Computed values

crystal & symmetry & theory & m_e* [m₀] \\
\hline
ZrTiSe2S4 & Pm & r2SCAN+D3(BJ) & 0.98 \\